First-principles data

According to r2SCAN, the (010) facet of CsNb2S4 (#25) has a surface energy of 0.30 J m-2.

At the r2SCAN level, the (001) facet of CsGe4LaRh4 (#129) (alternative slab cut) shows a surface energy of 0.48 J m-2.

According to VASP (PBEsol), germanium grown at 900 °C with indium and antimony doping concentrations of 10^18 and 10^19.8 cm⁻³ has a log10 of the hole concentration in cm⁻³ of 17.13, a log₁₀ of the concentration of compensating charges in cm⁻³ of 19.8, a decimal logarithm of the solubility in atoms per cubic centimetre of 19.60 and a supersaturation of the dopant of 0.190 eV.

At the PBE level, the (11-21) facet of Ba2Ca9Sb6 (#162) shows a surface energy of 0.49 J m-2.

According to Quantum ESPRESSO (PBE, unrelaxed), AuMg (B2) at Mg richness 0.8 has an average surface energy of 0.821 J m-2, a percentage of dominant facets of 90.2 % and a ⟨Φ⟩ of 4.06 eV.

At the r2SCAN level, GaIn2Ni2 (#164) shows a mean atomic volume of 16.2 Å^3/atom.

According to r2SCAN, Ru: the Ru(0001) surface with 3 C and 1 O added, structure 7f8ed9 has an E − E_initial of -0.48 eV.

According to HSE06, ClLaO4W (#62) has a calculated Eg of 4.80 eV.

According to PBEsol, AcCuSi (#194) (face: (0 0 1)) has a ⟨γ⟩_Wulff of 1.07 J m-2, a particle flatness (Wulff model) of 1.07, an elongation ratio of the Wulff shape of 1, an equilibrium morphology sphericity of 0.91, a formation energy of a 5 nm nanoparticle of -0.343 eV per atom and a contribution of {001} to the surface area of the equilibrium crystal shape (ECS) of 2 %.

According to r2SCAN, the (11-22) facet of As3Cu3La2 (#182) has an ionization potential of 3.38 eV.

At the r2SCAN level, CF6Rb2 (#113) shows a mean atomic volume of 17.4 Å^3/atom.

At the DFT code (r2SCAN) level, diamond (C), doped with 10^19.9 cm⁻³ B, grown at 1700 °C (remark: an upper limit) shows a log₁₀ of the concentration of compensating charges in cm⁻³ of 12.